Computed values

## O-vacancy defect near the HfO2(100) (orthorhombic)/SiO2 (amorphous) interface, 1.9 Å from interface 1 in a-SiO2, coordinated by 2 Si
r2SCAN meta-GGA results
remark: one site in one model; shallow levels aren't counted; the defect moves or rebonds away from this site
stable charge q for E_F at the VBM of orthorhombic HfO2: 2 e
equilibrium defect charge state for E_F at the orthorhombic HfO2 CBM: 0.00 e

## HfSSe/HfSe2 van der Waals bilayer in AbC BcA stacking, upper HfSSe layer with Se facing HfSe2, S facing vacuum and Hf in between, bottom-up stacking notation, uppercase anions, strained into a commensurate 1×1 cell
DFT-LDA results
remark: not checked against measurements; rough, as the gap is nearly or fully closed
valence band edge referenced to the upper vacuum level: -5.414 eV
E_CBM w.r.t. the vacuum above the top surface: -5.337 eV

## VN (P-6m2), Cd migration by the vacancy mechanism, on V's site, paired with a vacancy of V, rich limits set by the pure elements or spontaneous vacancies, ignoring other compounds
RPBE on r²SCAN geometries results
remark: the same calculation in r2SCAN missed its lab check; a structure wasn't relaxed in its final electronic state; diffusion in real samples may be far faster
diffusion activation energy at the equilibrium vacancy concentration under V-rich conditions: 5.93 eV
diffusion activation energy at the equilibrium vacancy concentration under N-rich conditions: 3.98 eV

## La2Si2O7 glass, one N2 molecule, at one cell's bottleneck, in a ring of 2 La, 3 Si and 5 O atoms, centred 0.7 Å from the nearest atom of the undisturbed glass, closest contact N to O 2.47 Å
r²SCAN on r²SCAN+rVV10 geometries results
remark: not checked against measurements; a learned potential made the glass; bonds of the glass change; a lower site may be missing
energy barrier for diffusion along the easiest path through the glass (highest point minus lowest-energy site): 2.26 eV

## OH-terminated amorphous InGaZnO4 (6.9 OH nm⁻²), band of the O-H stretch of weakly hydrogen-bonded OH bonded to two Zn (one mode per cell) at the reacting site after the step O-H* + HfCl4 → O-HfCl3* + HCl, 1.2 nm² supercell
r²SCAN+rVV10 results
remark: such values missed their lab check in r2SCAN+rVV10; one small patch, and a learned potential made the glass; the product may have lower forms
harmonic vibrational wavenumber ν̃: 3718 cm-1
harmonic wavenumber with deuterium substituted for hydrogen: 2707 cm-1

## a-InZnO (In:Zn = 1:3), O atom (bonded to 1 In and 3 Zn; 3.79 Å from the defect) at an O vacancy holding one H (charge -1; as H on metal; the missing O was bonded to 2 In and 2 Zn; nearest metals Zn at 2.1 Å, In at 2.2 Å, In at 2.3 Å, Zn at 2.8 Å and Zn at 3.0 Å)
r2SCAN meta-GGA results
remark: not checked against measurements; a learned potential made the glass; it may ionize in a larger cell; metals trap two of the electrons, and in HSE06 such forms are almost never as stable as charge +1; without the cell's charged background, about 0.2 eV higher per unit of positive charge; with the core hole its sign may differ
O 1s BE shift (initial state only) vs. mean O BE of the defect-free film: -0.57 eV
initial-state chemical shift of the O 1s XPS binding energy from the same atom's defect-free value: -0.02 eV

## tetragonal rutile tin(IV) oxide, Bi_Sn center, charge 0, spin 1/2, about D2h symmetry, nucleus: O with 2 Sn at 2.05 Å and 1 Bi at 2.18 Å, 2.18 Å from the atom with the most spin, mean of 4 alike
DD-PBE0 on HSE06 geometries results
¹⁷O Fermi contact term: -74.1 MHz
¹⁷O dipolar hyperfine coupling T (A∥ = a_iso + 2T): -18.6 MHz
C_Q(¹⁷O): 6.72 MHz
site spin magnetisation (Voronoi-cell integration): 0.112 electrons

## gaseous Co(vtms)(CO)2(NO), name: dicarbonyl(nitrosyl)(vinyltrimethylsilane)cobalt
G0W0@ωB97X-D3(BJ)//ωB97X-D3(BJ) results
remark: not checked against measurements; spin-contaminated
vertical ionization energy from occupied level 19 (counted from the HOMO, degenerate levels as one): 14.4 eV
vertical ionization energy from occupied level 20 (counted from the HOMO, degenerate levels as one): 14.7 eV
vertical ionization energy from occupied level 21 (counted from the HOMO, degenerate levels as one): 14.7 eV
vertical ionization energy from occupied level 22 (counted from the HOMO, degenerate levels as one): 14.9 eV
vertical ionization energy from occupied level 23 (counted from the HOMO, degenerate levels as one): 15.0 eV
vertical ionization energy from occupied level 24 (counted from the HOMO, degenerate levels as one): 15.3 eV

## otherwise H-terminated Si(110), band of the Si-C stretch of CH3 bonded to Si (one mode per cell) at the reacting site after the step Ga(CH3)3(g) → Ga(CH3)2* + CH3* (at two bonded surface atoms (bare Si and bare Si)), 1.3 nm² supercell
r²SCAN+rVV10 results
remark: not checked against measurements; the product may have lower forms
IR intensity per cell with the field normal to the surface: 0.2 km/mol

## H on O's site in a stack of amorphous Al2O3 between TiN(001) electrodes with 5.2 more O per nm², 8.8 Å from the electrode's outer plane at interface 1, in the amorphous Al2O3, at a site bonded to 3 Al, 8.6×10¹³ per cm²
HSE06 hybrid DFT results
remark: one site in one model; includes another atom's leaving its site; includes a wider rearrangement of the stack; a lone defect's would differ; not checked against measurements
formation energy at the Fermi energy of the electrode, using H2 and O2 molecules as chemical potential references: 3.84 eV

## argon solute at the Σ5 (310)[001] coincidence-site-lattice symmetric tilt boundary in bcc molybdenum, Mo substitutional site, 1.5 Å off the boundary plane, 1 solute/0.78 nm²
r2SCAN meta-GGA results
remark: this method missed its lab check
ΔE_seg (bulk Mo substitutional reference, negative = exothermic segregation): -1.39 eV

## missing Si atom close to the Si2N2O/Si(001) heterointerface, 0.9 Å on the Si side of interface 1, site with 2 N and 2 Si bonded neighbours
HISS results
remark: one site in one model; one charge is only metastable; a nearby site is lower; a lower state of another sort isn't counted; includes a wider rearrangement of the stack; its rebonding leaves an atom further out short of a bond; not converged with the cell's size; the same calculation in HSE06 missed its lab check
E(-2/-3) − E_V, with E_V of Si: 1.65 eV